Computed values

We ran r²SCAN on an O atom (bonded to 1 In and 3 Zn; 3.65 Å from the defect) at an O vacancy holding one H (charge -1; as H on metal; the missing O was bonded to 4 Zn; nearest metals Zn at 1.1 Å, Zn at 1.6 Å, Zn at 2.2 Å, Zn at 3.2 Å and Zn at 3.3 Å) in amorphous In-Ga-Zn-O (In:Ga:Zn = 1:1:4) (remark: such values missed their lab check; a learned potential made the glass; metals trap two of the electrons, and in HSE06 such forms are almost never as stable as charge +1; includes a lasting rearrangement of the glass) and found that its ¹⁷O quadrupole coupling constant (C_Q) is 1.68 MHz and its asymmetry parameter of the nuclear quadrupole interaction is 0.48. When an O atom (bonded to 4 In; to 3 In without the defect; 3.86 Å from the defect) at an O vacancy (charge 0; the missing O was bonded to 1 In and 2 Ga; nearest metals Ga at 2.0 Å, In at 2.1 Å, Ga at 2.3 Å, In at 2.4 Å and In at 3.2 Å) in amorphous InGaO_x (In/Ga = 2/1) is calculated with r²SCAN (remark: such values missed their lab check; a learned potential made the glass; the sign means little, as η is near 1), the ¹⁷O quadrupole coupling constant (C_Q) is 1.54 MHz and the asymmetry parameter of the nuclear quadrupole interaction is 0.98. We ran r²SCAN with semicore states on an O atom (bonded to 2 In, 1 Ga and 1 Zn at 2.05 to 2.23 Å) in amorphous In-Ga-Zn oxide (In:Ga:Zn = 4:1:1) (defect-free, quenched sample 4) (remark: such values missed their lab check; a learned potential made the glass) and found that its ¹⁷O quadrupole coupling constant (C_Q) is 1.66 MHz. When an O atom (bonded to 1 In and 2 Ga at 1.87 to 2.09 Å) in underdense amorphous InGaZnO₄ of density 5.24 g/cm³ (defect-free, quenched sample 3) is calculated with LAK on r²SCAN geometries (remark: such values missed their lab check; a learned potential made the glass), the ¹⁷O quadrupole coupling constant (C_Q) is 4.37 MHz.